Calculated properties

Si (elemental silicon), substitutional tellurium atom adjacent to a substitutional tellurium atom, charge +1, spin 1/2, about C3v symmetry, nucleus: Si with 3 Si at 2.33 to 2.35 Å and 1 Te at 2.57 Å, 4.88 Å from the atom with the most spin, mean of 3 alike; HSE06 (remark: probably depends on the cell's size); net spin on the atom (in its Voronoi cell) 0.011 electrons; net p spin on the atom (in its PAW sphere) 0.002 electrons; net d spin on the atom (in its PAW sphere) 0.001 electrons
ordered Hf0.5Zr0.5O2 (Pc), hafnium-site gallium adjacent to hafnium-site tungsten, polar orthorhombic phase, Hf and Zr in alternate (001) planes, charge -2, spin 3/2, about C1 symmetry, nucleus: W with 6 O at 2.05 to 2.20 Å, part of the defect and with the most spin; r²SCAN on HSE06 geometries; net spin on the atom (in its Voronoi cell) 2.140 electrons
hexagonal La2O3 (P-3m1), Zr on La's site next to a vacancy of O, charge 0, spin 1/2, on the O site with 4 La at a mean 2.39 Å, about Cs symmetry, nucleus: La with 7 O at 2.37 to 2.77 Å, 5.04 Å from the atom with the most spin; DD-PBE0 on HSE06 geometries (remark: this charge is never the stable one); net spin on the atom (in its Voronoi cell) 0.035 electrons
sinoite (disilicon dinitride oxide), silicon-site boron adjacent to silicon-site boron, charge -1, spin 1/2, about C1 symmetry, nucleus: Si with 1 O at 1.62 Å and 3 N at 1.71 to 1.79 Å, 1.79 Å from the atom with the most spin; r²SCAN on HSE06 geometries; net spin on the atom (in its Voronoi cell) 0.002 electrons
GaN (gallium mononitride), gallium-site manganese adjacent to nitrogen-site sulfur, charge +1, spin 2, about Cs symmetry, nucleus: Mn with 3 N at 1.90 to 1.97 Å and 1 S at 2.34 Å, part of the defect and with the most spin; r²SCAN on HSE06 geometries; net spin on the atom (in its Voronoi cell) 3.664 electrons
diamond-cubic Ge (Fd-3m), vacancy of Ge next to interstitial F, at the measured lattice, charge -1, spin 1, about Cs symmetry, nucleus: Ge with 3 Ge at 2.45 to 2.50 Å and 1 F at 2.74 Å, with the most spin, mean of 2 alike; HSE06 (remark: the ground state is unsure; probably depends on the cell's size); net spin on the atom (in its Voronoi cell) 0.326 electrons; net s spin on the atom (in its PAW sphere) 0.067 electrons; net p spin on the atom (in its PAW sphere) 0.140 electrons
GaAs (gallium monoarsenide), arsenic-site selenium adjacent to hydrogen at an interstitial site, charge +1, spin 1/2, about C3v symmetry, nucleus: Ga with 4 As at 2.44 to 2.45 Å, 5.86 Å from the atom with the most spin, mean of 3 alike; r²SCAN on HSE06 geometries (remark: this charge is never the stable one); net spin on the atom (in its Voronoi cell) 0.008 electrons
monoclinic zirconium(IV) oxide, zirconium-site gallium adjacent to an oxygen monovacancy, charge 0, spin 1/2, on the O site with 3 Zr at a mean 2.09 Å, about C1 symmetry, nucleus: Zr with 6 O at 2.04 to 2.26 Å, with the most spin; HSE06 (remark: this charge is never the stable one); net spin on the atom (in its Voronoi cell) 0.296 electrons; net s spin on the atom (in its PAW sphere) 0.028 electrons; net p spin on the atom (in its PAW sphere) 0.006 electrons; net d spin on the atom (in its PAW sphere) 0.119 electrons; net f spin on the atom (in its PAW sphere) 0.001 electrons
theta-aluminum(III) oxide, oxygen-site fluorine adjacent to aluminum-site hafnium, charge -1, spin 1/2, on the O site with 3 Al at a mean 1.83 Å and the Al site with 6 O at a mean 1.93 Å, about C1 symmetry, nucleus: Hf with 5 O at 2.07 to 2.38 Å and 1 F at 2.20 Å, part of the defect and with the most spin; r²SCAN on HSE06 geometries; net spin on the atom (in its Voronoi cell) 0.432 electrons
α-quartz silicon(IV) oxide, silicon-site hafnium adjacent to silicon-site tin, charge +1, spin 1/2, about C1 symmetry, nucleus: Hf with 6 O at 1.89 to 2.76 Å, part of the defect, 2.28 Å from the atom with the most spin; DD-PBE0 on HSE06 geometries; net spin on the atom (in its Voronoi cell) -0.013 electrons
4H-carborundum, carbon-site boron adjacent to carbon-site chlorine, 4H polytype, charge +1, spin 1/2, on the hexagonal site of C and the quasi-cubic site of C, about Cs symmetry, nucleus: C with 4 Si at 1.83 to 1.91 Å, 1.83 Å from the atom with the most spin, mean of 2 alike; r²SCAN on HSE06 geometries; net spin on the atom (in its Voronoi cell) 0.031 electrons
InP (indium monophosphide), phosphorus-on-indium antisite, charge +1, spin 1/2, about C3v symmetry, nucleus: In with 4 P at 2.56 to 2.57 Å, 10.51 Å from the atom with the most spin, mean of 3 alike; DD-PBE0 on HSE06 geometries (remark: its structure isn't quite that of the measured centre); net spin on the atom (in its Voronoi cell) 0.003 electrons